Simulation summary

With transition-state theory on r2SCAN+rVV10 (no better than guessing on published processes), we obtain for the initial uptake of bis(ethylcyclopentadienyl)ruthenium after the inhibitor dichlorodimethylsilane (100 Pa; a layer with a one-molecule gap in each cell wherever it stays) on TiN(100) (bare) vs. a-Si₃N₄ (NH₂: 4.3 nm⁻², NH: 4.3 nm⁻²) (precursor at 10 Pa) (remark: this method missed its lab check on sticking probabilities; first steps on ideal surfaces, not a film's selectivity; one patch of a glass that a learned potential made; the slab has a lower form; this approach missed its lab check on selectivity; uptake on TiN(100) may be too high) a log10 of the uptake rate on TiN(100) over that on Si₃N₄ at 150 °C of 26.6.